Simulation summary

* clean Si(001)-2×1 at an in-plane strain of +1.5%, reaction GeH4(g) → GeH3* + H* (dissociative adsorption) at the two atoms of one dimer (bare Si and bare Si), 2.44 nm² cell: r2SCAN+rVV10 (remark: not checked against measurements) adsorption energy before reaction (negative if bound) -0.48 eV, E_rxn (product vs. separated reactants) -2.40 eV
* amorphous SiO2 with 4.1 OH per nm², etch step (*O)2SiF2 + HCl(g) → (*O)SiClF2 + *OH (HCl breaking the Si-O back bond), at a site where one Si atom starts bonded to F at 1.58, F at 1.58, O at 1.59, O at 1.61 Å, 1.45 nm² cell: r2SCAN+rVV10 (remark: not checked against measurements; one patch of a glass that a learned potential made; one site of one small amorphous model; the reference surface relaxed to a lower form; the surface is metastable, as it has a lower form) adsorption energy before reaction (negative if bound) -0.34 eV, product energy with respect to the separated reactants 0.26 eV, E_rxn at the lowest-energy site found, separated reactants → product 0.02 eV